First-principles data

Formula  Case  Functional  Remark  Result
bare W(110) versus amorphous Si3N4 with 4.3 NH2 and 4.3 NH per nm²  initial uptake of MoCl5 after the inhibitor trimethoxy(phenyl)silane (100 Pa; a layer with a one-molecule gap in each cell wherever it stays), precursor at 10 Pa  transition-state theory on optB88-vdW//r2SCAN+rVV10 (no better than guessing on published processes)  r2SCAN+rVV10 missed its lab check on sticking probabilities; first steps on ideal surfaces, not a film's selectivity; one patch of a glass that a learned potential made; the slab has a lower form; this approach missed its lab check on selectivity; uptake on Si3N4 may be too high; uptake on W(110) may be too high  log10 of the ratio of the uptake rate on W(110) to that on Si3N4 at 250 °C 0.0; log10 of the ratio of the uptake rate on W(110) to that on Si3N4 at 400 °C 0.0; log10 of the ratio of the uptake rate on W(110) to that on Si3N4 at 550 °C 0.4
Al(C2H5)2(MeCp) adsorbed on Al/Sc-terminated Al3Sc(111)  -  detailed balance with unit sticking on r2SCAN+rVV10//rev-vdW-DF2  the same calculation in rev-vdW-DF2 missed its lab check on binding energies  log10 k_des(200 °C) in s⁻¹ 1.5; log10 k_des(300 °C) in s⁻¹ 4.5; log10 k_des(400 °C) in s⁻¹ 6.6